DFT results

Task: estimate the r2SCAN on r2SCAN+rVV10 geometries result for a vacuum-separated HfO₂ (010) slab containing 6 cation layers and constructed from the monoclinic structure (space group P21/c) (with 1 adsorbed H₂O per face in a 26 Å² surface unit cell) (remark: not checked against measurements).
Answer: excess energy over the bulk monoclinic (P21/c) polymorph and free H₂O molecules at 0 K 187.8 meV per cation

Q: What does r2SCAN on r2SCAN+rVV10 geometries give for a T-phase (P42/nmc) Hf₀.₅Zr₀.₅O₂ (112) film with 8 layers of metal ions and vacuum on both sides (Miller indices referred to a 3.6 × 3.6 × 5.2 Å cell, alternating Hf and Zr planes, 2 H₂O adsorbed per 37 Å² cell on each surface) (remark: not checked against measurements; it may have no barrier to the lower form; only metastable)?
A: The excess energy over the bulk monoclinic (P21/c) polymorph and free H₂O molecules at 0 K is 171.5 meV per cation.

Q: What does r2SCAN on r2SCAN+rVV10 geometries give for a vacuum-separated ZrO₂ (-111) slab containing 6 cation layers and constructed from the monoclinic structure (space group P21/c) (with 2 adsorbed H₂O per face in a 44 Å² surface unit cell) (remark: not checked against measurements)?
A: The excess energy over the bulk monoclinic (P21/c) polymorph and free H₂O molecules at 0 K is 46.7 meV per cation.